DFT results

Crystal	Space group	Case	Theory	Site-averaged N 1s BE (initial-state approximation) [eV]	Initial-state ΔEB of N 1s (max − min over sites) [eV]
Ta3W12MoN24	P-31m	element: N	r²SCAN, initial state alone	396.02	0.47
Mg₄Ti₁₅ReN₂₀	P4/m, #83	element: N	r²SCAN, initial state alone	396.69	1.51